Simulation summary

Q: What does HSE06 give for the (0001) surface of Pt4Ag [R-3m] (11.6 Å film)?
A: The work function is 5.97 eV.

Task: estimate the HSE06+D3(BJ) result for a sheet of RuS [P4/nmm] (1 layer) (remark: doubtful).
Answer: work function 4.86 eV